DFT results

formula  symmetry  theory  remark  result
Dy2GeTaN5  Cmc21, #36  r2SCAN meta-GGA  4f levels left out  theoretical smallest direct band-gap energy E_g,dir 0.88 eV; theoretical band gap in the presence of spin-orbit coupling 0.57 eV; theoretical smallest same-k valence-to-conduction gap with SOC 0.86 eV
Li2MnP4O12  Pnma, #62  HSE06 hybrid DFT  -  theoretical smallest direct band-gap energy E_g,dir 5.74 eV